Computed values

When ZrPt$_{2}$Se$_{6}$ (#12) (biaxially strained by +1.2% in the (001) plane) is calculated with TM, the m$_{e}$* is 0.66 m_e.
When RbCdCl$_{2}$Br (#123) (uniaxial [001] strain of +2%, laterally clamped) is calculated with HSE06, the m$_{e}$* is 0.24 m_e.